At the r2SCAN0 level, Ba4PI4Br (space group #12) (remark: doubtful: it includes the strain energy of another functional's geometry) shows a Ba4PI5–Ba4PBr5 mixing energy (C2/m endmembers as reference) of 12.03 meV atom⁻¹. According to PBEsol, GaAlN2 (space group R3m) (+2% biaxial strain in the (0001) plane) has a minimum optical phonon frequency ω_min at the Γ point (imaginary modes negative) of 178.7 1/cm, an average lattice thermal conductivity at 300 K of 112.0 W/m·K, a κL (⊥ c, 300 K) of 124.8 W/m·K, a lattice thermal conductivity in the c direction at 300 K of 86.42 W/m·K and an orientation-averaged phonon thermal conductivity at 300 K for isotopically pure material of 118.6 W/m·K. At the PBEsol level, Sb3O4I (space group P4/mmm) shows a C13 of 38.47 GPa, a C33 of 81.86 GPa, a C44 of 30.94 GPa, a νH of 0.269, a longitudinal sound velocity vl (polycrystalline) of 4.366 km/s and a transverse wave speed cT in a polycrystalline solid of 2.454 km/s. At the DD-RSH-CAM level, YScIn2N4 (space group R-3m) shows a calculated VBM–CBM gap of 2.93 eV. According to r2SCAN, B2 NiMn (+3% [001] uniaxial strain) has a minimum optical phonon frequency ω_min at the Γ point (imaginary modes negative) of 256.6 1/cm. At the r2SCAN+D4 level, Mg5OSe4 (space group Immm) shows a relative permittivity εr (electronic contribution, averaged over directions) of 5.463 and a directionally averaged long-wavelength refractive index of 2.337. At the PBEsol level, Ti2ZrVGe2 (space group #115) shows a C33 of 298.3 GPa, a C44 of 66.81 GPa and a νH of 0.355. At the MACE-MPA-0 (machine-learned potential) level, YScO2H2 (space group #115) shows a mean atomic volume of 10.9 Å3/atom. At the DD-RSH-CAM level, scheelite-type calcium tungstate (-3% [001] uniaxial strain) shows a calculated minimum vertical band gap of 7.454 eV. According to WC, Ni6Ge2Si (space group #189) has a density of electronic states g(E) within roughly 0.2 eV on either side of the Fermi level of 0.316 states/eV per atom. At the r2SCAN level, Ta2Se3 (space group #11) ((100) plane strained biaxially by +2.4%, remaining dimensions unchanged) shows a minimum optical phonon frequency ω_min at the Γ point (imaginary modes negative) of 60.39 1/cm. According to PBEsol, ordered PbSe0.5Te0.5 (space group #166) has a minimum optical phonon frequency ω_min at the Γ point (imaginary modes negative) of 36.95 1/cm.